Computed values

Calculations on copper hopping between interstitial positions in diamond-cubic C (q=0, unpaired electrons: 1) with HSE06 hybrid DFT yield an E_mig for diffusion in three dimensions of 0.12 eV. Calculations on Ge migration by the vacancy mechanism in NiSi (Pnma) (orthorhombic, on Si's site, paired with a vacancy of Si) with r2SCAN meta-GGA yield a ΔE_m ([0 1 0] direction) of 1.52 eV, a maximum saddle-point energy of jumps in which the solute moves of 0.87 eV and an upper-bound migration barrier for 3D percolation of 1.65 eV. Calculations on manganese hopping between interstitial positions in zinc-blende BN (q=+2, unpaired electrons: 1) with HSE06 hybrid DFT (remark: If the spin changes on the way, to 3 unpaired electrons, the barrier in r2SCAN could be as low as 2.72 eV; If the spin changes on the way, to 3 unpaired electrons, the barrier in HSE06 could be as low as 2.59 eV) yield a barrier to long-range migration in three dimensions of 2.96 eV. Calculations on boron hopping between interstitial positions in monoclinic HfO2 (q=+3) with r2SCAN meta-GGA yield a ΔE_m ([0 0 1] direction) of 0.58 eV, an E_m in the (1 0 0) plane (upper bound) of 1.10 eV and an upper-bound migration barrier for 3D percolation of 3.37 eV. With RPA+ on HSE06's orbitals, we obtain for carbon hopping between interstitial positions in rutile SnO2 (q=+4) (remark: this method missed its lab check) a barrier height for migration in the [0 0 1] direction of 0.99 eV. Calculations on sodium hopping between interstitial positions in α-quartz GeO2 (q=+1) with r2SCAN meta-GGA (remark: 1 of the search's elastic bands or relaxations gave no result, which could hide a lower path; this method missed its lab check) yield a barrier height for migration in the [0 0 1] direction of 0.09 eV. With HSE06 on a learned potential's paths, we obtain for lanthanum vacancy diffusion in cubic La2O3 (Ia-3, #206) (ion charge: 3, path: the easiest) a migration energy of 2.15 eV. Calculations on chlorine hopping between interstitial positions in corundum Al2O3 (q=+1) with RPA+ on HSE06's orbitals (remark: this method missed its lab check) yield an E_mig for diffusion in three dimensions of 1.73 eV. With HSE06 hybrid DFT, we obtain for Ru migration by the interstitial mechanism in In2O3 (Ia-3) (bixbyite, charge +4, unpaired electrons: 2) (remark: The lowest form's or the saddle's largest moves, in the smaller cell and then in HSE06, add up to over 0.8 Å, so HSE06's value is less sure) a barrier to long-range migration in three dimensions of 1.58 eV. With r²SCAN on a learned potential's paths, we obtain for calcium hopping between interstitial positions in Ca (Im-3m, #229) (path: the easiest) a migration energy of 0.00 eV. With r2SCAN meta-GGA, we obtain for bromine hopping between interstitial positions in zinc-blende GaAs (q=-1) (remark: not checked against measurements) an E_mig for diffusion in three dimensions of 0.82 eV. Calculations on B migration by the interstitial mechanism in Y3Al5O12 (garnet, charge +3) with RPA+ on r²SCAN's orbitals (remark: this method missed its lab check) yield an E_mig for diffusion in three dimensions of 1.31 eV. With RPA+ on r²SCAN's orbitals, we obtain for nickel hopping between interstitial positions in ordered zinc-blende In0.5Ga0.5As (q=0) an E_mig for diffusion in three dimensions of 0.53 eV. Calculations on potassium vacancy diffusion in rock-salt KBr (q=-1) with HSE06 hybrid DFT yield an energy barrier of the shortest elementary jump (4.67 Å) of 0.62 eV. Calculations on Zn migration by the interstitial mechanism in CdZn4Se5 (I-4m2) (charge: 2, path: the easiest) with r²SCAN on a learned potential's paths yield a migration energy of 0.65 eV. Calculations on zinc hopping between interstitial positions in fluorite-type CaF2 (q=+2) with r2SCAN meta-GGA yield a barrier to long-range migration in three dimensions of 2.06 eV.